{"formula": "bare Co(0001)", "case": "Cl atom (bonded to 3 Co of the surface; one of 2 alike) of reacted WCl6 (split into Cl4W (on Co) and 2 × Cl (on Co)), coverage 1.19 per nm²", "xc": "r2SCAN+rVV10", "remark": "other products may be lower", "minimum adsorbate–substrate bond length d(Cl–Co) [Å]": 2.30, "largest Cl(adsorbate)–Co(surface) bond distance [Å]": 2.39, "height along the surface normal, measured from the adsorbate-free slab's topmost heavy atom [Å]": 1.9}